First-principles data

substitutional zinc (Zn_Hf) near the interface in an amorphous HfO₂-on-In₃GaZn₂O₈ stack, both layers amorphous (8-coordinated site (all O) in amorphous HfO₂, 2.0 Å away from interface 1) was studied in HISS (remark: one site in one model; shallow levels aren't counted; includes a wider rearrangement of the stack), where its stable charge state at the a-In₃GaZn₂O₈ VBM equals 2 e and its stable charge state with the Fermi level at the conduction band minimum of a-In₃GaZn₂O₈ equals -2 e.

O interstitial near the amorphous Al₂O₃/amorphous In₃GaZn₂O₈ interface (site 6.2 Å deep on the a-In₃GaZn₂O₈ side of interface 2, coordination 1 In + 2 O for q = +2, 2 In + 1 Zn for q = -2) was studied in HISS (remark: one site in one model; shallow levels aren't counted; the defect moves or rebonds away from this site; its depth differs with its charge), where its stable charge state at the a-In₃GaZn₂O₈ VBM equals 2 e and its stable charge state with the Fermi level at the conduction band minimum of a-In₃GaZn₂O₈ equals -2 e.